SnMg₂GeP₄ [#82]; r2SCAN; B0: 67 GPa
Ba3GaTiN4 [P21/c]; r2SCAN; calculated density: 5.37 g cm⁻³; E_hull (compound itself excluded from the hull): 96 meV atom⁻¹; atomisation energy per atom: 4.62 eV atom⁻¹
MoNiIrSi2 [P212121]; the learned potential PET-OMATPES, at its own relaxed structure and not DFT's; equilibrium volume predicted by a machine-learned interatomic potential: 14.10 Å³ per atom; formation energy from a machine learning potential at its own optimized geometries: -0.243 eV atom⁻¹; ΔE_MLIP vs. competing phases (all phases MLIP-relaxed): 339 meV atom⁻¹
SbSiTe₄ [#12]; r2SCAN+rVV10; ΔEf: -0.04 eV atom⁻¹
InFeTeO₆ [#113]; HSE06; computed Eg: 3.21 eV
Mo₄Sr₄O₁₁ [#12]; r2SCAN; net spin moment: 0.00 μ_B/atom
PdCoFe₂ [#225], (331) face; r2SCAN; workfunction: 4.41 eV
Fe3NbO6 [Cc]; r2SCAN; G: 60 GPa; Young's modulus of elasticity: 158 GPa